| Crystal | Space group | Method | Bulk modulus [GPa] |
|---|---|---|---|
| Al4Ni5Sc | No. 123 | PBEsol | 158 |
| Cd4HgS2TeSe2 | Cm | Stillinger-Weber (force field) | 54 |
| In3AlLa4O4 | No. 107 | MACE-MPA-0 (machine-learned potential) | 51 |
| GeSc2Te4 | No. 82 | r2SCAN | 19 |
| NiTa5 | No. 65 | PET-OMat-S (machine-learned potential) | 191 |
| strontium thioaluminate (SrAl2S4) | No. 66 | PET-MAD-S 1.6 (machine-learned potential) | 41 |
| AlPd6La2 | No. 166 | PET-OMat-S (machine-learned potential) | 104 |
| Al2Pt4YMg | No. 166 | PET-OMat-S (machine-learned potential) | 124 |
| Cs3BAs2 | No. 15 | r2SCAN | 15 |
| AuLaSrSTe2 | No. 63 | PBEsol | 50 |
| In3YLa2Se6 | No. 12 | PET-OMAD-S (machine-learned potential) | 41 |
| Cd5ZnS5Se | Cm | PBEsol | 61 |
| AlHf6As2 | No. 189 | SevenNet-l3i5 (machine-learned potential) | 121 |
| Al2AuZr2 | No. 12 | PBEsol | 127 |
| AlZnIr2 | No. 123 | r2SCAN | 239 |
| Zn3Sr3Si2Ge | No. 155 | r2SCAN | 54 |
| Zn4Zr5Mg | No. 123 | PET-OMat-S (machine-learned potential) | 90 |
| YBiO2I2 | P4mm | BEEF-vdW | 24 |
| AlAuTi | No. 63 | SevenNet-0 (machine-learned potential) | 144 |
| FePt5Zn4 | P4/mmm | PBEsol | 208 |
| GaInSe3 | No. 9 | PET-OMat-S (machine-learned potential) | 22 |
| Ru2EuSi2 | No. 139 | PBEsol | 128 |
| Sn5Ge3Si4 | No. 156 | MACE-MPA-0 (machine-learned potential) | 56 |
| AlAuS2 | No. 72 | HSE06+D3 | 25 |